Simulation summary

cubic indium phosphide (F-43m), under uniaxial tension along [111], all other stress components relaxed | DFT (r2SCAN) | bond distance r_In–P (bond with the largest elongation, ε_tensile = 0%): 2.558 Å | bond distance r_In–P (bond with the largest elongation, ε_tensile = 1%): 2.570 Å | bond distance r_In–P (bond with the largest elongation, ε_tensile = 2.5%): 2.590 Å | bond distance r_In–P (bond with the largest elongation, ε_tensile = 5%): 2.627 Å | bond distance r_In–P (bond with the largest elongation, ε_tensile = 7.5%): 2.675 Å | bond distance r_In–P (bond with the largest elongation, ε_tensile = 10%): 2.730 Å